Crystal  Space group  System  Functional  Remark  ⁶¹Ni anisotropic hyperfine interaction constant b (A_∥ = a + 2b) [MHz]
bixbyite In₂O₃  Ia3̄, #206  Ni_In, charge 0, spin 1/2, on the In site with 6 O at a mean 2.18 Å, about Ci symmetry, nucleus: Ni with 6 O at 1.96 to 2.18 Å, part of the defect and with the most spin  HSE06 hybrid DFT  transition-metal guests' couplings missed their lab check; the orbital term is left out, and may be large  -65.1